[PBEsol] orthorhombic CdPb2S3 in Immm, orthorhombic, +1.6% biaxial strain in the (001) plane, other dimensions held: strain energy = 5.420 meV atom⁻¹, average of the two in-plane principal stresses (tension taken as positive) = 2.210 GPa
[r²SCAN] KNaTiF6 in P312, +3% biaxial strain in the (10-10) plane: c-axis length = 5.534 Å, mass per unit volume = 2.439 g/cm^3, mean nearest-neighbour (NN) spacing = 2.011 Å, smallest first-neighbour distance of fluorine = 1.875 Å, longest F–neighbour distance in the first coordination sphere = 1.881 Å, lattice strain perpendicular to the (10-10) planes = -2.583 %
[HSE06] fluorite-type NiSi2, +3.6% biaxial strain in the (111) plane: N(E) within ~0.2 eV of EF = 0.262 states/eV per atom, mean Fermi velocity ⟨vF⟩ = 7.626 10⁵ m/s, strain energy = 30.85 meV atom⁻¹, average of the two in-plane principal stresses (tension taken as positive) = 10.48 GPa
[HSE06] rhombohedral CsK2InCl6 in R3, rhombohedral, -1% biaxial strain in the (0001) plane: calculated E_gap = 5.25 eV
[mBEEF] orthorhombic V5Ge in Cmmm, orthorhombic, at 15 GPa: V/N = 12.4 Å^3/atom
[r²SCAN] orthorhombic Ti4Pt4Pb3Si in Amm2, orthorhombic: mass per unit volume = 11.36 g/cm^3, mean nearest-neighbour (NN) spacing = 2.599 Å, lattice parameter a = 4.343 Å, b-axis lattice constant = 8.802 Å, c-axis length = 12.40 Å, mean bond length between the Pb site and its 4 nearest neighbours = 2.738 Å
[HISS] rhombohedral ordered GeS0.4Se0.6 in R-3m, rhombohedral (remark: doubtful): conduction-band effective mass = 0.12 m_e
[PBEsol] BeZn3S2Se2 in R3m: E_form = -0.77 eV per atom
[DD-r²SCANH] TiSiC2 in P3m1, at 3 GPa: calculated Eg^dir = 1.546 eV
[WC] hexagonal PtAg5 in P-6m2, hexagonal (remark: doubtful: it includes the strain energy of another functional's geometry): energy relative to the P-62m phase = -16.66 meV atom⁻¹
[PBEsol] rhombohedral ordered Cd0.4Hg0.4Zn0.2S in R3m, rhombohedral, +1.5% biaxial strain in the (0001) plane, other dimensions held: strain energy = 4.483 meV atom⁻¹, average of the two in-plane principal stresses (tension taken as positive) = 1.953 GPa
[DD-RSH-CAM] triclinic MgCdZnSe3 in P1, triclinic: calculated E_gap = 3.03 eV
[GFN1-xTB (tight binding)] orthorhombic WSi3C4 in Amm2, orthorhombic: θD^el = 599.0 K
[SCAN+rVV10] Au4CuSi in Cmmm: N(E) within ~0.2 eV of EF = 0.291 states/eV per atom
[PET-OMAD-S (machine-learned potential)] cubic Hf2RuCu in Fm-3m, cubic, +1.6% uniaxial strain along [110] (remark: without LO-TO splitting): highest-frequency Γ mode without LO–TO splitting = 159 cm^-1
[r²SCAN] tetragonal ordered Sr0.5Ca0.5WO4 in I-4, tetragonal: E_form = -2.88 eV per atom